DFT results

rev-vdW-DF2 predicts that the reaction Al(N(CH3)3)* → Al* + N(CH3)3* on Al/Ni-terminated NiAl(110) has a length of the breaking Al-N bond in the transition state of 3.51 Å, a ν‡ (magnitude of the imaginary frequency, fixed slab) of 52 cm⁻¹, a q_ads(TS), net Bader charge of 0.67 e and a ZPE correction to E_a,fwd of -0.08 eV.